Calculated properties

When monoclinic CsRb2Ir3S6 (No. 8) is calculated with PET-MAD-S 1.6 (machine-learned potential), the volume per atom is 22 Å3/atom.
When tetragonal HfNi2Si3 (No. 115) is calculated with HISS, the volume per atom is 14 Å3/atom.
When orthorhombic Au2CaSiS4 (No. 31) is calculated with vdW-DF2, the volume per atom is 26 Å3/atom.
When tetragonal IrNiCu (No. 107) (at 7.5 GPa) is calculated with r²SCAN+SOC, the volume per atom is 12 Å3/atom.
When cubic MgTiCuZn (No. 216) is calculated with LDA, the volume per atom is 14 Å3/atom.
When rhombohedral ordered Sn0.4Si0.4Ge0.2 (No. 160) (uniaxial [0001] strain of -1.6%) is calculated with GFN1-xTB (tight binding), the volume per atom is 26 Å3/atom.
We ran r2SCAN on orthorhombic CaMgHgF6 (No. 44) and found that its volume per atom is 13 Å3/atom.
When MgZn2S2Se (I-4m2) is calculated with PBEsol, the volume per atom is 21 Å3/atom.
When orthorhombic Al3PAs2 (No. 25) is calculated with N12, the volume per atom is 21 Å3/atom.
We ran MACE-MPA-0 (machine-learned potential) on Lu3AlO (Pm-3m) and found that its volume per atom is 20 Å3/atom.
We ran SCAN on orthorhombic ordered Mo0.375W0.625 (No. 65) and found that its volume per atom is 16 Å3/atom.
We ran r2SCAN on monoclinic LuFCl2 (No. 15) and found that its volume per atom is 19 Å3/atom.
We ran PBEsol on La5C (R-3m) and found that its volume per atom is 30 Å3/atom.
When BaNbCuAs2 (I-4m2) is calculated with AM05, the volume per atom is 22 Å3/atom.
When WC-type ruthenium monoboride is calculated with r2SCAN, the volume per atom is 10 Å3/atom.
When trigonal ordered HfS0.6SeTe0.4 (No. 156) (biaxial ε∥ = +4.5%, (0001) plane) is calculated with r²SCAN+D3(BJ), the volume per atom is 27 Å3/atom.
When K2Li2TiSe4 (C2/m) is calculated with PET-OMat-S (machine-learned potential), the volume per atom is 24 Å3/atom.
We ran PET-OMat-S (machine-learned potential) on trigonal VTiSiC3 (No. 156) (at 6 GPa) and found that its volume per atom is 11 Å3/atom.
We ran r2SCAN on cubic BaSrPdAg (No. 216) and found that its volume per atom is 29 Å3/atom.
When rhombohedral NaSrSCl (No. 160) is calculated with LDA, the volume per atom is 24 Å3/atom.
We ran PBEsol on tetragonal AlZr2Sn (No. 139) and found that its volume per atom is 20 Å3/atom.
When orthorhombic InSi (No. 63) is calculated with PET-OMAD-S (machine-learned potential), the volume per atom is 21 Å3/atom.
When monoclinic ordered Ac2Se1.5S0.5Te (No. 8) (uniaxial [010] strain of -0.5%) is calculated with r2SCAN, the volume per atom is 35 Å3/atom.
We ran r²SCAN+rVV10 on cubic ZrV4Mo (No. 216) and found that its volume per atom is 15 Å3/atom.